Within r²SCAN+rVV10, a freestanding (-111)-oriented monoclinic Hf0.5Zr0.5O2 (P21/c) thin film with a thickness of 5 cation layers (Hf/Zr alternating plane by plane, after adsorption of 1 H2O per side per 44 Å² cell) (remark: this method missed its lab check) is found to have an E_surf (mean of both faces, relative to the crystal and free H2O at 0 K) of 0.83 J m⁻² and an integral adsorption energy per H2O, starting from the uncovered film (negative for exothermic uptake) of -1.653 eV.
Within LDA on r²SCAN+rVV10 geometries, a free-standing (110) film of 6 cation layers cut from tetragonal (P42/nmc) ZrO2 (indexed on a 3.6 × 3.6 × 5.2 Å cell, 2×1 cell, bare, held to its symmetry) (remark: not checked against measurements; keeps its phase only while its symmetry is held) is found to have an E_surf (mean of both faces) of 1.93 J m⁻², a ΔE_tot w.r.t. the bulk P21/c phase of 585.6 meV per cation and a size of the vacuum-level shift from one face to the other of 0.00 eV.
a freestanding (001)-oriented monoclinic HfO2 (P21/c) thin film with a thickness of 8 cation layers (surface loading of 2 H2O for every 26 Å² of each face) was studied in LDA on r²SCAN+rVV10 geometries (remark: the same calculation in r2SCAN+rVV10 missed its lab check), where its E_surf (mean of both faces, relative to the crystal and free H2O at 0 K) equals -0.40 J m⁻² and its integral adsorption energy per H2O, starting from the uncovered film (negative for exothermic uptake) equals -1.966 eV.